Computed values

silanol-terminated alpha-cristobalite SiO2 (101) surface, 4.9 OH nm⁻², all single silanols, etch step (*O)3Si(OH) + HCl(g) + H2O(g) → (*O)3SiCl + H2O(g) + H2O(g) (HCl replacing OH, with H2O as the proton's relay), A = 1.63 nm² per surface cell | ωB97M-V//r²SCAN+rVV10 (remark: not checked against measurements; a proton is already shared or passed in the adsorbed state) | co-adsorption energy of both molecules before reaction (negative if bound): -1.08 eV
beta-Si3N4 (0001) surface bearing 6.0 NH2 and 6.0 NH per nm², etch step (*N)2(*NH)Si(NH2) + HF(g) + H2O(g) → (*N)(*NH)SiF(NH2) + *NH + H2O(g) (HF breaking the Si-N back bond (to *N), with H2O as the proton's relay), A = 1.50 nm² per surface cell | RPBE//r²SCAN+rVV10 (remark: not checked against measurements) | co-adsorption energy of both molecules before reaction (negative if bound): -0.67 eV | reaction energy (from the separated reactants to the separated products): 1.39 eV | reaction energy (from the separated reactants to the separated products, at the best site found): 0.04 eV | reaction energy (from the separated reactants to the adsorbed products, before desorption): 1.16 eV